Computed values

an N dangling bond (backed by three Al) near the interface of Al2O3 on Al0.25Ga0.75N(0001), 1.1 Å into the Al0.25Ga0.75N from interface 2, the N face, (000-1), of Al0.25Ga0.75N against Al2O3, total charge +1, reaction: among the atoms of N-H + H on an anion, a step that breaks N-H, Al-O and O-H and forms N-H and O-H by r2SCAN (remark: one path at one site in one model; a more direct path may be much lower; not checked against measurements) -> ΔE‡ (forward) 1.98 eV, backward barrier 1.05 eV